When the recoil ejection of HfBr2 from the surface of reconstructed clean m-HfO2(001) surface, subsequently with O exchanged for 2 Br (2.8 per nm²) (HfBr2 kicked as a unit along the outward surface normal, shared ligands included, bound by 3 Hf-O and 2 Br-Hf bonds, Hf 2.47 Å below the topmost atom, 1.06 nm² supercell, T = 0 K) is calculated with r²SCAN molecular dynamics (remark: not checked against measurements; may be off, as the trajectory didn't conserve energy well), the estimated final outward KE of escaped HfBr2O following a recoil of 11.77 eV is 0.31 eV.